1. LaF3(0001) surface, ligand transfer F* + AlCl(CH3)2 → CH3* + AlFCl(CH3), which hands CH3 to a top La atom (originally bonded to 9 F; already with 1 CH3 in place of as many F), surface area of 1.33 nm² per cell: r2SCAN+rVV10 (remark: the ligand ends on another atom) d(C-La) in the product for the intended bond 3.76 Å